DFT results

Crystal	Space group	Case	Functional	Remark	Result	expt.
trigonal In$_{4}$NPAs$_{2}$	P3m1, No. 156	(10$\bar{1}$0) plane strained biaxially by +3%	MN15-L	-	density of states within about 0.2 eV of the Fermi energy 0.098 states/eV per atom	-
fluorite-type platinum dialuminide	-	+2.4% strain applied along the [111] axis	HSE06	-	density of states within about 0.2 eV of the Fermi energy 0.337 states/eV per atom; ⟨v$_{F}$⟩ 11.60 10⁵ m/s; ΔE vs. the undeformed cell 5.443 meV per atom; applied uniaxial stress (σ > 0 for tension) 3.286 GPa	-
tetragonal Hf-Zr-Zn-In compound HfZrZnIn	I4/mmm, No. 139	under 15 GPa pressure	r2SCAN+D3(BJ)-ATM	-	density of states within about 0.2 eV of the Fermi energy 0.697 states/eV per atom	-
orthorhombic Te$_{2}$Se	Cmcm, No. 63	-	HLE17	-	density of states within about 0.2 eV of the Fermi energy 0.693 states/eV per atom	-
orthorhombic Au$_{3}$SF$_{2}$	Immm, No. 71	-	vdW-DF3-opt1	-	density of states within about 0.2 eV of the Fermi energy 0.244 states/eV per atom	-
tetragonal Pb$_{4}$Bi$_{2}$O (lead bismuth oxide)	I4/mmm, No. 139	in the unit cell of Ca$_{4}$Bi$_{2}$O	WC	-	density of states within about 0.2 eV of the Fermi energy 0.254 states/eV per atom	-
tetragonal CaPtAgGe$_{2}$ (calcium platinum silver germanide)	I$\bar{4}$m2, No. 119	-	PBEsol+U	-	density of states within about 0.2 eV of the Fermi energy 0.464 states/eV per atom	-
tetragonal Ta-Ir-Al compound TaIr$_{3}$Al$_{2}$	P4/mmm, No. 123	-	HSE06	-	density of states within about 0.2 eV of the Fermi energy 0.228 states/eV per atom	-
orthorhombic ordered Ge$_{0.5}$Si$_{2.5}$C	Amm2, No. 38	in the unit cell of SnSi$_{5}$C$_{2}$	GFN1-xTB (tight binding)	doubtful: it relaxed to a cell whose proportions differ from the given one's by over 8%	density of states within about 0.2 eV of the Fermi energy 0.353 states/eV per atom	-
tetragonal dimanganese arsenide (Mn$_{2}$As)	P4/nmm, No. 129	+1% strain applied along the [100] axis	LDA	-	density of states within about 0.2 eV of the Fermi energy 0.982 states/eV per atom; spin polarisation in the vicinity of the Fermi level -33.84 %; maximum site-projected spin moment 3.176 μB	unstrained Mn2As (Cu2Sb (C38) type, P4/nmm): ordered moment 3.5 μB (for Mn, 298 K, B site, neutron diffraction)
tetragonal Ag-Cu compound Ag$_{3}$Cu	P4/mmm, No. 123	-	WC+SOC	-	density of states within about 0.2 eV of the Fermi energy 0.274 states/eV per atom; ⟨v$_{F}$⟩ 11.51 10⁵ m/s	-
orthorhombic Zr-V-Cu compound ZrVCu	Imma, No. 74	-	BEEF-vdW	-	density of states within about 0.2 eV of the Fermi energy 1.564 states/eV per atom	-
monoclinic Mg-Pt-Au-Ga compound Mg$_{4}$Pt$_{3}$AuGa$_{2}$	C2, No. 5	-	r2SCAN+SOC	-	density of states within about 0.2 eV of the Fermi energy 0.295 states/eV per atom	-
monoclinic GeSbTe$_{3}$	P2$_{1}$/m, No. 11	-	rVV10	doubtful	density of states within about 0.2 eV of the Fermi energy 0.651 states/eV per atom	-
rock-salt cadmium oxide	-	-	PBEsol	-	density of states within about 0.2 eV of the Fermi energy 0.244 states/eV per atom; ⟨v$_{F}$⟩ 2.312 10⁵ m/s; isotropic shear modulus μ (Hill approximation) 48.25 GPa; VRH Young's modulus 130.4 GPa; C11 214.2 GPa; C12 111.4 GPa	-
rhombohedral Pd$_{3}$Se$_{2}$ (palladium selenide)	R32, No. 155	under 5 GPa pressure	MGGAC	-	density of states within about 0.2 eV of the Fermi energy 0.358 states/eV per atom	-